When La3As2Se (Immm, #71) is calculated with r2SCAN+rVV10, the bulk modulus B_0 is 74 GPa.
When DyNiSn (Pnma, #62) is calculated with r2SCAN, the bulk modulus B_0 is 98 GPa.
When LiAl3Si6 (Cmmm, #65) is calculated with r2SCAN, the bulk modulus B_0 is 88 GPa.
When GaTaMoO6 (P42nm) is calculated with r2SCAN, the bulk modulus B_0 is 253 GPa.
When Sc2SnS5 (C2/m) is calculated with r2SCAN, the bulk modulus B_0 is 47 GPa.
We ran r2SCAN on AuSiP (R3m, #160) and found that its bulk modulus B_0 is 87 GPa.
When Nb3MoC4 (Pm-3m) is calculated with r2SCAN, the bulk modulus B_0 is 320 GPa.
We ran r2SCAN+rVV10 on TmS (Fm-3m, #225) and found that its bulk modulus B_0 is 116 GPa.
When Tb2O(SeO3)2 (P4_2/ncm, #138) is calculated with r2SCAN, the bulk modulus B_0 is 115 GPa.
When Cr2Nb8Mo4O7 (P4/mmm, #123) is calculated with r2SCAN, the bulk modulus B_0 is 253 GPa.
When Cs3Y2ScSe3S3 (Cm, #8) is calculated with r2SCAN, the bulk modulus B_0 is 42 GPa.
When AcOI (P4/nmm, #129) is calculated with r2SCAN+rVV10, the bulk modulus B_0 is 30 GPa.
We ran r2SCAN+rVV10 on KSb2Se4 (P-1, #2) and found that its bulk modulus B_0 is 21 GPa.
We ran r2SCAN+rVV10 on RbNaNb2Se4 (P6_3/mmc, #194) and found that its bulk modulus B_0 is 68 GPa.
We ran r2SCAN on ScAl3N4 (P3m1, #156) and found that its bulk modulus B_0 is 193 GPa.
We ran PBEsol on BaZn(BO3)F (P-6) and found that its bulk modulus B_0 is 91 GPa.
We ran r2SCAN on RuAsTe (P21/c) and found that its bulk modulus B_0 is 131 GPa.
We ran PBEsol on Tb5YN4 (P-3m1, #164) and found that its bulk modulus B_0 is 99 GPa.
When TiNiPd2 (P4/mmm, #123) is calculated with r2SCAN, the bulk modulus B_0 is 202 GPa.
When BiSnTe (P-3m1, #164) is calculated with r2SCAN+rVV10, the bulk modulus B_0 is 49 GPa.
When TaO(AsO4) (Cmc2_1, #36) is calculated with r2SCAN, the bulk modulus B_0 is 62 GPa.
We ran r2SCAN on Nd6WO12 (R-3, #148) and found that its bulk modulus B_0 is 142 GPa.
When Ti7O11 (C2/m, #12) is calculated with r2SCAN, the bulk modulus B_0 is 179 GPa.
When KBa7Fe2Ti3Nb3O24 (R3m, #160) is calculated with r2SCAN+U, the bulk modulus B_0 is 136 GPa.
We ran PBEsol on TiMnCo4Zn2 (P4/mmm, #123) and found that its bulk modulus B_0 is 208 GPa.
We ran r2SCAN+rVV10 on Ba5PdHf4O14 (P4/m, #83) and found that its bulk modulus B_0 is 164 GPa.
We ran r2SCAN on CaPdSi3 (I4mm, #107) and found that its bulk modulus B_0 is 99 GPa.
When Ti10GeSi5 (I422) is calculated with r2SCAN, the bulk modulus B_0 is 148 GPa.
We ran r2SCAN on Zn3GaAl4 (R-3m, #166) and found that its bulk modulus B_0 is 86 GPa.
We ran LDA on Mg2RhIrIn2 (P4_2/nnm, #134) and found that its bulk modulus B_0 is 113 GPa.
When BaZn4Sc2O8 (P2/m, #10) is calculated with r2SCAN, the bulk modulus B_0 is 124 GPa.
We ran r2SCAN+rVV10 on Li4HgP2 (Cc, #9) and found that its bulk modulus B_0 is 51 GPa.